revPBE0 gives Al1 Ga1 In2 P4 [I-4, tetragonal] (remark: doubtful: it includes the strain energy of another functional's geometry) a mixing energy relative to In₃AlP₄ and Ga₃AlP₄ in the I-42m structure of 3.881 meV/atom.